Calculations on InPd (P63/mmc) with DFT-PBEsol yield a frequency of the lowest Γ-point optical mode (negative values denote imaginary frequencies) of 126.2 1/cm.
Calculations on YRhIn2 (Cmcm) (+0.8% isotropic strain within the (100) plane) with DFT-r2SCAN yield a distance from yttrium to the furthest atom in its first coordination sphere of 3.449 angstrom and a perpendicular strain ε⊥ along the (100) normal of -0.990 %.